Computed values

DFT-r2SCAN run on zinc at the coincidence-lattice interface between Cu(111) and the Al-terminated (0001) face of wurtzite-structure AlN, most stable site, one solute atom per 0.72 nm², matched at 13:9 surface cells, rotated by 13.9°, AlN strained by -2.2% and -2.2% (remark: an idealized interface, with no sites tried inside the AlN) finished: distance from the Zn solute to the nearest Cu atom = 2.54 Å, Bader charge of the zinc solute = 0.25 e, Voronoi volume VV of solute Zn = 11.9 Å³